Simulation summary

formula & system & functional & remark & C_Q(¹⁷O) [MHz] \\
\hline
a-InGaZnO$_{4}$ at a low density of 5.24 g/cm³ & O atom (bonded to 2 In, 1 Ga and 1 Zn at 1.93 to 2.39 Å), defect-free, quenched sample 1 & r2SCAN with semicore states & such values missed their lab check; a learned potential made the glass & 2.63 \\